Ruddlesden-Popper Sr$_2$SnO$_4$ (I4/mmm) by DFT (r2SCAN) → net magnetic moment μ 0.00 Bohr magnetons per atom
WOSCl$_2$ (Imm2) by r2SCAN+rVV10 → net magnetic moment μ 0.00 Bohr magnetons per atom